Computed values

The band of the symmetric Mo-F stretch of F bonded to three Mo (one mode per cell) at the reacting site before the step F* + H* → HF (earlier: HF dissociates at a bond to H) on clean Mo(110) (1.1 nm² cell) was studied in r2SCAN+rVV10, where its longitudinal Cartesian force constant between the bonded atoms equals 5.8 eV/Å².